First-principles data

Q: What does harmonic transition-state theory on rev-vdW-DF2 give for *SiHF₃ → *SiF₃ + *H on C54-TiSi₂(111) (Si-terminated) (remark: this method missed its lab check on barriers; DFT didn't follow the whole path)?
A: The log10 of the backward rate constant in s⁻¹ (300 °C, per site at unit coverages) is 5.4 and the log10 of the reaction probability per collision from the gas (300 °C) is -4.3.

Task: estimate the harmonic transition-state theory on RPBE//rev-vdW-DF2 result for the reaction Ru(C6H6)(tmm)* → Ru(tmm)* + C6H6* on Ru(0001) (tmm: trimethylenemethane) (remark: the path may rise further; only an estimate, as no saddle converged).
Answer: log10 of the backward rate constant in s⁻¹ (300 °C, per site at unit coverages) -13.7 and log10 of the reaction probability per collision from the gas (300 °C) -16.2

Q: What does harmonic transition-state theory on RPBE//rev-vdW-DF2 give for the dissociation of adsorbed MoOI₂ into adsorbed MoOI and I on Mo(111)?
A: The log10 of the backward rate constant in s⁻¹ (300 °C, per site at unit coverages) is 8.5.

Q: What does harmonic transition-state theory on rev-vdW-DF2 give for the reaction TiI4* + AlI3* → AlI4* + TiI3* on Al-terminated Al3Ti(110) (remark: this method missed its lab check on barriers; a pose with a barely broken bond is lower; the program warned about an electronic state; close to its periodic image, so may depend on the cell's size; only an estimate, as no saddle converged; further bonds break past the saddle)?
A: The log10 of the backward rate constant in s⁻¹ (300 °C, per site at unit coverages) is 7.9.

Task: estimate the harmonic transition-state theory on r2SCAN+rVV10//rev-vdW-DF2 result for SiH₃N(C(CH₃)(NCH₃))(CH₃)* → SiH₂N(C(CH₃)(NCH₃))(CH₃)* + H* on the Co(0001) surface (remark: the same calculation in rev-vdW-DF2 missed its lab check on barriers; it probably has a faster way to split; only an estimate, as no saddle converged; a reactant or product has no intact minimum).
Answer: log10 of the backward rate constant in s⁻¹ (300 °C, per site at unit coverages) -9.9

Task: estimate the harmonic transition-state theory on RPBE//rev-vdW-DF2 result for the dissociation of adsorbed SiH₂F₂ into adsorbed SiHF₂ and H on Ir(111) (remark: it probably has a faster way to split; no saddle, as the path falls straight to the products; a reactant or product has no intact minimum).
Answer: log10 of the backward rate constant in s⁻¹ (300 °C, per site at unit coverages) 7.6

Task: estimate the harmonic transition-state theory on r2SCAN+rVV10//rev-vdW-DF2 result for the Langmuir–Hinshelwood reaction between Al(CH₃CH(CH₂)CH₃)3* and TiI₄* giving Al(CH₃CH(CH₂)CH₃)3I* and TiI₃* on an Al-terminated γ-TiAl(110) slab (remark: the same calculation in rev-vdW-DF2 missed its lab check on barriers; the energy of spin polarization is rev-vdW-DF2's; the program warned about an electronic state; close to its periodic image, so may depend on the cell's size; only an estimate, as no saddle converged; the slab's lower magnetic state isn't used).
Answer: log10 of the backward rate constant in s⁻¹ (300 °C, per site at unit coverages) -0.8

Q: What does harmonic transition-state theory on r2SCAN+rVV10//rev-vdW-DF2 give for the reaction NH2* + NH* → NH3* + N* on Mo/N-terminated β-Mo2N(001) (remark: the same calculation in rev-vdW-DF2 missed its lab check on barriers; the program warned about an electronic state)?
A: The log10 of the backward rate constant in s⁻¹ (300 °C, per site at unit coverages) is 6.0.

Task: estimate the harmonic transition-state theory on rev-vdW-DF2 result for the reaction Ta(CH3CH(CH2)CH3)(CH3)3Cl* + H* → Ta(CH3)3Cl* + CH3CH(CH3)CH3* on Al-terminated Al3Ta(110) (remark: this method missed its lab check on barriers).
Answer: log10 of the backward rate constant in s⁻¹ (300 °C, per site at unit coverages) -9.3

Task: estimate the harmonic transition-state theory on optB88-vdW//rev-vdW-DF2 result for CH₃C(C)NCCHN* dissociation into CH₃C(C)NC* and HCN* on the Al/Co-terminated CoAl(110) surface (remark: the same calculation in rev-vdW-DF2 missed its lab check on barriers; the program warned about an electronic state).
Answer: log10 of the backward rate constant in s⁻¹ (300 °C, per site at unit coverages) -2.4

Q: What does harmonic transition-state theory on rev-vdW-DF2 give for F loss from SiF₃CH₃* to give SiF₂CH₃* and F* on the Si-terminated (112) facet of tetragonal-phase MoSi₂ already covered by 14.5 F adatoms per nm² (slab cell with a surface area of 1.24 nm²) (remark: this method missed its lab check on clean surfaces' barriers; the surface itself rearranges; the layer rearranges into a higher form than its reference, and a lower one may exist; an adsorbed state may be short-lived; the layer has a lower arrangement that the search missed; counts from the reactant's rearranged layer; the top may be too high, as its layer is in a higher form than the reactant's; may include a further rebuilding of the surface)?
A: The log10 of the backward rate constant in s⁻¹ (300 °C, per site at unit coverages) is 3.0.

Task: estimate the harmonic transition-state theory on r2SCAN+rVV10//rev-vdW-DF2 result for Zn(C₂H₅)F* dissociation into ZnF* and C₂H₅* on W(110) (remark: the same calculation in rev-vdW-DF2 missed its lab check on barriers; no saddle, as the path falls straight to the products; further bonds break past the saddle).
Answer: log10 of the backward rate constant in s⁻¹ (300 °C, per site at unit coverages) 6.4 and log10 of the reaction probability per collision from the gas (300 °C) 0.0